Compound & Symmetry & System & Method & Remark & +2/+1 charge-state transition energy in the bulk crystal, away from the dislocation, referenced to the bulk valence band edge [eV] & +1/0 charge-state transition energy in the bulk crystal, away from the dislocation, referenced to the bulk valence band edge [eV] \\
\hline
Si & Fd-3m & interstitial Si at the Frank partial of vacancy type, Burgers vector 1/3⟨111⟩, line along ⟨110⟩, fault plane (111), core structure: 5/7 ring, with every atom fourfold, one defect per 15.4 Å of line & DFT-r2SCAN & not checked against measurements & 0.42 & 0.47 \\